Calculated properties

crystal; system; functional; remark; ionization energy [eV]
Cd2PCl; sheet, +2.4% uniaxial strain in its plane, at right angles to a shortest lattice vector, other dimensions held; PBE+D3; doubtful; 4.52
SiV2MoO10; ultrathin sheet, uniaxial strain εyy = +1.5%, y in-plane and ⊥ shortest lattice vector; DFT (LDA); -; 8.50
Ge2SSe; ultrathin sheet, both in-plane lattice constants changed by +2%; rev-vdW-DF2; -; 5.03
MoTe2; sheet, +0.5% biaxial strain in its plane; DFT (PBE); -; 4.86
Zn2In2O5; ultrathin sheet; HSE06@PBE; -; 9.39
Mo2S2SeTe; ultrathin sheet; DFT (PBE); doubtful; 4.77
PbSn3O4; ultrathin sheet, uniaxially strained by -1.2% along a shortest lattice vector; HSE06@PBE; doubtful; 5.32
WSSe; ultrathin sheet; DFT (LDA); -; 5.72
BiSbSe3; ultrathin sheet; DFT (PBE); -; 5.64
Hf3S5Se; ultrathin sheet; hybrid DFT (HSE06); -; 6.69
GeS; ultrathin sheet, in the GeSe lattice; DFT (PBE); -; 5.24
BiSbSTe2; ultrathin sheet; PBE0@PBE; doubtful; 5.96
GaS; ultrathin sheet, both in-plane lattice constants changed by +4.5%; LAK; -; 6.41
Sc2Ge2Se5; ultrathin sheet, both in-plane lattice constants changed by +1%; DFT (LDA); -; 5.96
SnS2; ultrathin sheet, both in-plane lattice constants changed by +0.75%; PBE0@PBE; -; 7.70
Sn3Se4S2; ultrathin sheet; DFT (PBE); -; 6.16
GeSb2S2Te2; sheet; DFT (PBE); doubtful; 5.30
Ge3S4Se2; ultrathin sheet, in the Sn3S4Se2 lattice; HSE06@PBE; doubtful; 6.78
GeSnSSe3; ultrathin sheet, in the TiSnSSe3 lattice; DFT (PBE); doubtful; 5.76
Bi2Te3; ultrathin sheet; HSEsol; -; 5.89
Ga2BiSb3Te9; sheet; DFT (PBEsol); doubtful; 5.04
SnGeSe4; ultrathin sheet, both in-plane lattice constants changed by +2.4%; HSEsol; -; 6.54
GaTe; ultrathin sheet; HSE03; -; 5.62
SnPbSSe; ultrathin sheet; DFT (LDA); doubtful; 3.92
In2Ga2Se3Te; ultrathin sheet, both in-plane lattice constants changed by +0.75%; DFT (r2SCAN); doubtful; 5.57
GeSSe; ultrathin sheet; PBE+rVV10L; -; 5.78
MnPO3; ultrathin sheet; DFT (PBE); not the ground state; 6.69
MgPbO2; ultrathin sheet, both in-plane lattice constants changed by -3%; RPBE; doubtful; 3.79
BiOI; ultrathin sheet, +3% uniaxial strain along the shortest lattice vector, other dimensions fixed; RPBE; -; 6.17
GeAsSe; ultrathin sheet, both in-plane lattice constants changed by +2%; DFT (LDA); -; 5.87
CrPCl; sheet, +3% uniaxial strain in its plane, at right angles to a shortest lattice vector; DFT (r2SCAN); doubtful; 6.64
Hf2Zr2Se3S5; sheet, -1.5% biaxial strain in its plane; DFT (PBE); -; 5.85